First-principles data

cubic Co (cobalt) (Fm-3m), A-type step on the (111) surface, unreconstructed, one layer high, from the vicinal (557) surface with terraces 12.0 Å wide
functional: r2SCAN+rVV10 on rescaled PBEsol geometries
remark: such dipoles came out smaller than the few measured ones
step dipole moment per repeat unit (positive when it reduces the work function): 0.211 D